Simulation summary

aqueous C10H18N2O8²⁺, singlet, protonated at amine N ×2 and carboxyl O ×4; ligand, in any protonation state: ethylenediaminetetraacetate
functional: B3LYP-D4/C-PCM with 12 explicit outer waters
mean number of hydrogen bonds donated to the outer waters: 4.7
mean number of hydrogen bonds accepted from the outer waters: 4.3

C7H6N2(aq), singlet, protonated at ring N; ligand, in any protonation state: benzimidazole
functional: B3LYP-D4/C-PCM with 12 explicit outer waters
mean number of hydrogen bonds donated to the outer waters: 1
mean number of hydrogen bonds accepted from the outer waters: 1.7